DFT results

| compound | space group | case | functional | remark | result |
|---|---|---|---|---|---|
| Ti(CH3)2Cp2 adsorbed on Si/Ti-terminated Ti5Si3(0001) | - | - | r2SCAN+rVV10//rev-vdW-DF2 | the same calculation in rev-vdW-DF2 missed its lab check on binding energies; run without spin, with rev-vdW-DF2's change with spin added; the program warned about an electronic state | harmonic Gibbs free energy of adsorption at 10 Pa and 200 °C -0.56 eV; harmonic Gibbs free energy of adsorption at 10 Pa and 300 °C -0.28 eV; harmonic Gibbs free energy of adsorption at 10 Pa and 400 °C 0.01 eV |
| Ta2N (tantalum heminitride) | No. 162 | hafnium impurity atoms dissolved, element-rich limits at μi = μi(pure element) or where a vacancy formation energy reaches zero, other compounds neglected | PBEsol on r2SCAN geometries | the same calculation in r2SCAN missed its lab check | Ta-rich equilibrium activation enthalpy of diffusion via V_Ta, with its most stable site as the zero of energy 6.44 eV; equilibrium activation energy for diffusion by the Ta vacancy mechanism, relative to its most stable site (N-rich limit) 4.85 eV |
| hydroxylated w-ZnO(0001) with a bridging OH coverage of 5.6 nm⁻² | - | Sn atom (in I3Sn; bonded to 3 I, and to 2 O of the surface) of the adsorbed product of the step O-H* + SnI4 → O-SnI3* + HI, adsorbed at an areal density of 0.92/nm² | PBEsol ΔSCF on r2SCAN+rVV10 geometries | not checked against measurements; the slab has an unscreened polarization field; the product may have lower forms; less sure, as electrons probably drifted into a level that the hole pulls down | XPS chemical shift of Sn 3d5/2 vs. Sn bonded to 4 I in SnI4(g) -3.50 eV |
| clean Mo(110) | - | one impact of a neutral 25 eV H atom, θ = 0° from the surface normal, impact parameter b = 0.87 Å (Mo, top layer) and 0.84 Å (Mo, depth 2.1 Å), T_slab = 0 K, depth = 0 at the topmost host atom, negative above | r2SCAN molecular dynamics | one trajectory, not a mean; leaves out the loss to the electrons, which may be larger | change in potential energy ΔU at t = 5.6 fs -1.08 eV; change in potential energy ΔU at t = 6.5 fs -0.51 eV; change in potential energy ΔU at t = 17.6 fs 22.12 eV; change in potential energy ΔU at t = 30.5 fs 7.32 eV; change in potential energy ΔU at t = 43.9 fs 4.73 eV; change in potential energy ΔU at t = 56 fs -0.39 eV |
| zinc-blende GaAs | F-43m | O on As's site next to a vacancy of Ga, net spin 2 μB at charge 0 and 1 μB at charge -1 | DD-r2SCAN | - | acceptor ionization energy (0/-) 0.22 eV; Ec − ε(0/-) 1.13 eV |
| a-InGaZnO4 (6.9 OH/nm²) | - | band of the Al-O stretch of OH bonded to Al (mixed with the skeletal bend at Ga bonded to five O; the lower in wavenumber of 2 such; one mode per cell) at the reacting site after the step O-AlMe(OiPr)* + H2O → O-Al(OH)(OiPr)* + CH4 (earlier: AlMe2(OiPr) monomer binds at O-H and loses Me as CH4), simulation cell of 1.2 nm² | DFT (PBEsol) | not checked against measurements; one small patch, and a learned potential made the glass; the product may have lower forms | infrared intensity per cell for polarization perpendicular to the surface 3.4 km/mol |
| As in place of one Al atom in the top plane of the Al-terminated NiAl(100) surface | - | - | rev-vdW-DF2 | this method missed its lab check on pure metals; metastable, as the impurity lies lower away from the site; reference state: run without spin, though it may be magnetic | ΔE_seg (this site minus the equivalent site at 5.7 Å depth) -1.78 eV |
| monoclinic zirconium(IV) oxide | No. 14 | substitutional sulfur on the oxygen site, at the 4e position, surrounded by 3 zirconium and 1 oxygen atoms averaging 2.21 Å away | DD-RSH-CAM | an unsure finite-size correction | ε(6+/4+) − Ev 1.99 eV |
| C (carbon) | No. 227 | substitutional manganese atom, charge 0, spin 1/2, about D2d symmetry, nucleus: C with 4 C at 1.53 to 1.55 Å, 3.92 Å from the atom with the most spin, mean of 8 alike | PBEsol on HSE06 geometries | - | carbon-13 contact hyperfine coupling -0.84 MHz; dipolar ¹³C hyperfine coupling constant T (A∥ = a_iso + 2T) -0.16 MHz; Voronoi atomic spin population ρ -0.001 electrons |
| ligand-exchange pathway from In(CH3)3 + TiCl4 to In(CH3)2Cl + Ti(CH3)Cl3 in the gas phase | - | - | ωB97M-V//ωB97X-D3(BJ) | not checked against measurements | ΔH_rxn at 298 K -15.1 kJ mol⁻¹; ΔG_rxn (100 °C, 1 bar) -17.6 kJ mol⁻¹; ΔG_rxn (200 °C, 1 bar) -18.7 kJ mol⁻¹; ΔG_rxn (300 °C, 1 bar) -19.9 kJ mol⁻¹; ΔG_rxn (400 °C, 1 bar) -21.2 kJ mol⁻¹ |
| *CF3C(O)2CHC(CF3)O + *O → *CF3C(O)2CC(CF3)O + *OH on Ir(100) | - | - | rev-vdW-DF2 | not checked against measurements | reaction energy with each species adsorbed separately -0.21 eV |
| monoclinic HfO2 | P21/c | Ba on Hf's site next to S on O's site, charge +1, spin 1/2, on the O site with 3 Hf at a mean 2.08 Å, about C1 symmetry, nucleus: S with 2 O at 1.66 to 2.02 Å, 3 Hf at 2.48 to 3.21 Å and 1 Ba at 2.84 Å, part of the defect and with the most spin | DD-PBE0 on HSE06 geometries | this charge is never the stable one; the isotropic part lacks core polarization | ³³S Fermi contact hyperfine coupling 202 MHz; uniaxial hyperfine constant (A∥ − a)/2 of sulfur-33 52.9 MHz |
| O vacancy with added N near the Al2O3/Si(001) interface | - | depth 0.2 Å into a-Al2O3 above interface 1, the upper Si(001) face | DFT (r2SCAN) | one site in one model; shallow levels aren't counted | stable defect charge state q from VBM to CBM of Si -1 e |
| NH3-aided aqueous reaction of water with the SiGe model cluster Ge(SiH3)3-SiH3 that breaks the Ge–Si bond | - | direct mechanism with no adduct intermediate, 3 additional explicit waters, etchant concentration 1 mol/L | ωB97M-V/SMD//B3LYP-D4 | this method missed its lab check | Gibbs energy change ΔG for forming the prereaction complex from the separated reactants at 25 °C 31.8 kJ mol⁻¹; free energy ΔG at 25 °C of the first activated complex, in which Ge-O forms as Ge-Si breaks, taking the separated reactants as zero 186.4 kJ mol⁻¹; Gibbs free energy change from the separated reactants to the bond-cleaved intermediate bearing a new group on the central atom at 25 °C 159.7 kJ mol⁻¹; TS2 free energy referenced to the free reactants (H-transfer step, T = 25 °C) 171.5 kJ mol⁻¹; Gibbs free energy change from the separated reactants to the product complex at 25 °C 48.2 kJ mol⁻¹ |
| gas-phase dissociative ionization e⁻ + PMe2(OiPr) → PMe(OiPr)⁺ + CH3 + 2 e⁻ | - | - | PBE0-D3(BJ)//ωB97X-D3(BJ) | not checked against measurements | minimum energy thermochemically required for the reaction at 0 K 9.91 eV |
| gaseous Ti(OtBu)4 | - | name: tetrakis(tert-butoxo)titanium | ωB97M-V//ωB97X-D3(BJ) | - | titanium 3d content of the orbital containing the added electron in the relaxed negative ion 82 %; oxygen 2p content of the orbital containing the added electron in the relaxed negative ion 7 %; added-electron orbital character not attributable to occupied free-atom shells (geometry-optimized anion) 6 %; RMS radius of the excess-electron orbital in the relaxed anion 1.2 Å |
| Cu substituting for Mo at the coincidence interface of tetragonal MoSi2(110) with O-terminated α-quartz SiO2(0001) | - | substituting on the most compressed Mo site, one solute atom per 1.59 nm², matched at 9:7 surface cells, rotated by 19°, SiO2 strained by 4.4% and 4% | DFT (r2SCAN) | not checked against measurements; an idealized interface, with no sites tried inside the SiO2; the partner has distorted | E_seg relative to a substitutional site in bulk MoSi2 (negative if bound) -1.28 eV |
| the reaction Al(CH3)3* → Al(CH3)2* + CH3* on Rh(211) precovered with 7.5 CH3 per nm² | - | 1.07 nm² cell | harmonic transition-state theory on rev-vdW-DF2 | this method missed its lab check on clean surfaces' barriers; the layer rearranges into a higher form than its reference, and a lower one may exist; may be too fast, as any rise to the separated fragments isn't counted | log10(sr) at 300 °C, with sr the reactive sticking coefficient without blocking by the layer -12.4 |
| amorphous indium-gallium oxide (3:1 In:Ga) | - | O atom (bonded to 4 In; 3.49 Å from the defect) at an O vacancy holding one H (charge +1; as H on metal; the missing O was bonded to 3 In and 1 Ga; nearest metals In at 2.1 Å, In at 2.1 Å, Ga at 2.4 Å, In at 2.6 Å and In at 3.6 Å) | DFT (r2SCAN) | not checked against measurements; a learned potential made the glass; without the cell's charged background, about 0.2 eV higher per unit of positive charge; with the core hole its sign may differ | O 1s binding energy shift in the initial-state approximation, relative to the O mean in the pristine film 0.07 eV; change in the atom's initial-state O 1s binding energy on introducing the defect -0.02 eV |
| aqueous cleavage of the Si-C bond of Si(OH)2-CH2 in the ring Si(OH)2CH2(SiH2CH2) (a cluster model of SiC or SiCO) by HF2⁻ | - | explicit solvation by 3 further H2O, 1 mol dm⁻³ etchant, by an associative mechanism | PBE0-D3(BJ)/SMD//B3LYP-D4 | this method missed its lab check | Gibbs energy change ΔG for forming the prereaction complex from the separated reactants at 25 °C 11.4 kJ mol⁻¹; first transition-state free energy referenced to the reactants at infinite separation (silicon–fluorine bond formation, 25 °C) 61.5 kJ mol⁻¹; ΔG of the adduct intermediate with respect to the separate reactants at 25 °C 59.1 kJ mol⁻¹; Gibbs free energy of TS2 (Si–C bond cleavage with 2 H transfers) relative to the separated reactants at 25 °C 80.2 kJ mol⁻¹; Gibbs free energy change from the separated reactants to the product complex at 25 °C -149.7 kJ mol⁻¹ |
| amorphous In-Ga-Zn oxide (In:Ga:Zn = 2:1:1) | - | O atom (bonded to 1 In, 1 Ga and 1 Zn; 3.72 Å from the defect) at an O vacancy (charge 0; the missing O was bonded to 3 In and 1 Zn; nearest metals In at 1.8 Å, Zn at 2.1 Å, In at 2.3 Å, In at 2.3 Å and Ga at 3.3 Å) | HSE06 on r2SCAN geometries | such values missed their lab check; a learned potential made the glass | nuclear quadrupole coupling constant C_Q of ¹⁷O 5.08 MHz |
| AlZr3 | No. 221 | interstitial oxygen complexed with an aluminum vacancy | DFT (r2SCAN) | - | ΔV_rel, 216-site supercell 1.5 Å^3; distance from the point-defect atom to the closest aluminum atom 2.01 Å; d(O–vac) 2.38 Å; Bader charge of the O defect atom -1.60 e |
| atomic Cl adsorbed on Ni-terminated δ-Ni2Si(100) (axes b < a < c) precovered with 15.3 Si per nm² | - | 1.05 nm² cell | optB88-vdW//rev-vdW-DF2 | the same calculation in rev-vdW-DF2 missed its lab check on clean surfaces | adsorption energy ΔE_ads (exothermic negative) -3.58 eV; change in adsorbate binding energy from the clean surface (positive = weakened, negative = strengthened) -0.07 eV |
| CuAl2 (copper dialuminide) | No. 140 | Hf randomly substituted for Al, 11.9 defects per 100 lattice sites, i.e. 18% of the Al sublattice, static lattice, directionally averaged | PBEsol + Kubo-Greenwood | - | ρ0 97.5 micro-ohm cm; residual resistivity per unit defect concentration 8.2 μΩ cm per % of sites |